Formula	Case	Functional	Remark	⟨ε∞⟩
monoclinic (P21/c) HfO2 with Al on 3.12% of the cation sites and H on 1.56% of the anion sites	stress-free, one quasi-random Hf31AlO63H cell	DFT-LDA	not checked against measurements	4.94
m-phase HfO2 (P21/c) containing yttrium at 3.12% and vanadium at 3.12% of all cations	relaxed lattice parameters and positions (zero stress), one Hf30YVO64 SQS, no configurational averaging	DFT-LDA	not checked against measurements	5.16
HfO2:(Sr,W) in the polar Pca2₁ phase, on 3.12% and 3.12% of cation sites respectively	relaxed lattice parameters and positions (zero stress), one Hf30SrWO64 SQS, no configurational averaging	r²SCAN+rVV10	not checked against measurements	4.78
Mg-substituted polar orthorhombic Hf0.25Zr0.75O2 with Mg on 3.12% of cation sites and 1.56% of the O sites vacant to compensate it	relaxed lattice parameters and positions (zero stress), one Zr24Hf7MgO63 SQS, no configurational averaging	hybrid DFT (HSE06)	not checked against measurements	4.55
monoclinic (P21/c) HfO2 with Sc on 3.12% of the cation sites and V on 3.12% of the cation sites	stress-free, one quasi-random Hf30ScVO64 cell	hybrid DFT (HSE06)	not checked against measurements	4.34
m-phase ZrO2 (P21/c) containing scandium at 12.5% and molybdenum at 6.25% of all cations	relaxed lattice parameters and positions (zero stress), one Zr26Sc4Mo2O64 SQS, no configurational averaging	r²SCAN+rVV10	not checked against measurements	5.10
m-phase Hf0.5Zr0.5O2 (P21/c) containing germanium at 3.12% and cerium at 3.12% of all cations	relaxed lattice parameters and positions (zero stress), one Hf15Zr15GeCeO64 SQS, no configurational averaging	DFT (r2SCAN)	not checked against measurements	4.74
tetragonal (P42/nmc) ZrO2:V,N with V at a cation-site fraction of 3.12% and N at an anion-site fraction of 1.56%	relaxed lattice parameters and positions (zero stress), one Zr31VO63N SQS, no configurational averaging	DFT (PBEsol)	not checked against measurements	5.70
P42/nmc-phase HfO2 whose cation sites are 6.25% Ba and whose O sites are 3.12% vacant, the vacancies compensating the dopant	epitaxially strained to the (111) plane of the polar phase at 0% biaxial strain, in its own lowest-energy orientation, single Hf30Ba2O62 SQS	DFT-LDA	not checked against measurements; the tetragonal cell is distorted, and is tetragonal only on average	5.09
m-phase HfO2 (P21/c) containing yttrium at 9.38% and vanadium at 9.38% of all cations	relaxed lattice parameters and positions (zero stress), one Hf26Y3V3O64 SQS, no configurational averaging	hybrid DFT (HSE06)	not checked against measurements	4.42
monoclinic (P21/c) ZrO2 with Ba on 6.25% of the cation sites and Ta on 12.5% of the cation sites	stress-free, one quasi-random Zr26Ta4Ba2O64 cell	hybrid DFT (HSE06)	not checked against measurements; the monoclinic phase is strongly distorted	4.50
t-phase Hf0.5Zr0.5O2 (space group P42/nmc) with 12.5 cation% Ti	epitaxially strained to the (001) plane of the polar phase at -2% biaxial strain, in its own lowest-energy orientation, single Hf14Zr14Ti4O64 SQS	DFT-LDA	not checked against measurements; the tetragonal cell is distorted, and is tetragonal only on average	5.52